Simulation summary

ωB97X-D3(BJ) run on reactant complex of the gas-phase ligand exchange YCp3 + AlCl3 → YCp2Cl + AlCpCl2, singlet state finished: r_Y–C (bond cleaved in the reaction) = 2.70 Å, Mayer bond index of the Y-C bond that the reaction cleaves = 1.14, r_Al–Cl (bond cleaved in the reaction) = 2.11 Å, Mayer bond index of the Al-Cl bond that the reaction cleaves = 1.15, Y–Cl distance (bond formed in the reaction) = 5.71 Å, Y-Cl Mayer bond order (bond formed by the reaction) = 0.00
DFT-r2SCAN run on N at the Σ19 (116)[11̄0] STGB in bcc W, one impurity atom per 0.62 nm² (remark: this method missed its lab check) finished: E_seg at the most stable segregation site, relative to an interstitial site in bulk W (negative if bound) = -2.78 eV